compound  symmetry  system  theory  elastic strain energy [meV/atom]  uniaxial stress σ (positive in tension) [GPa]
cubic lithium oxide  Fm-3m  +1.5% [001] uniaxial strain  BLYP  1.061  2.954